Simulation summary

[DFT-r2SCAN] β-tellurium trioxide, -4.5% isotropic strain within the (11-20) plane: (11-20) out-of-plane strain = 1.609 %
[DFT-r2SCAN] In₂Cu₃ScO₆ [P-3m1, No. 164]: lowest optical phonon frequency at Γ (imaginary shown as negative) = 31.13 cm⁻¹, lattice thermal conductivity (κ_xx + κ_yy + κ_zz)/3 at room temperature = 21.44 W/mK, c-axis phonon thermal conductivity κ_ph at room temperature = 24.60 W/mK, average lattice thermal conductivity of the isotopically pure crystal at room temperature = 21.97 W/mK
[DFT-PBEsol] HfTaAl2 [Cmmm]: density of electronic states g(E) within roughly 0.2 eV on either side of the Fermi level = 0.556 states/eV per atom, Fermi-surface average of v_F = 5.059 10⁵ m/s, G_VRH = 70.07 GPa, polycrystalline Young's modulus (Hill) = 180.1 GPa, direction-averaged Drude plasma frequency = 5.642 eV, direction-averaged resistivity scaling figure of merit (ρ_0λ) = 9.802 10⁻¹⁶ Ω m²
[LDA (VWN)] W3Mo5 [Im-3m], on the lattice of Nb3Mo5: density of electronic states g(E) within roughly 0.2 eV on either side of the Fermi level = 0.590 states/eV per atom